triclinic Br5Cs3RbTl (space group P1) was studied in DFT (LDA) (remark: doubtful: it includes the strain energy of another functional's geometry), where its energy of mixing from Cs4TlBr5 and Rb4TlBr5 in the I4 structure equals 3.577 meV/atom.